| crystal | space group | case | method | result |
|---|---|---|---|---|
| GaAgPdHf | F-43m, No. 216 | constrained to the HfPdCuGa lattice | r2SCAN | density of states within about 0.2 eV of the Fermi level 0.309 states/eV per atom; mean Fermi velocity 5.850 10⁵ m/s; Drude plasma energy (mean over directions) 4.310 eV; resistivity times mean free path, ρλ (mean over directions) 16.20 10⁻¹⁶ Ω m² |
| Sr3BSbO3 | P63/mmc, No. 194 | - | r2SCAN | lowest optical phonon at the zone centre (negative if imaginary) 60.38 cm⁻¹; mean lattice thermal conductivity at 300 K 2.994 W/(m K); lattice thermal conductivity across the c axis at 300 K 3.010 W/(m K); lattice thermal conductivity along the c axis at 300 K 2.961 W/(m K); mean lattice thermal conductivity at 300 K with a single isotope of each element 3.037 W/(m K) |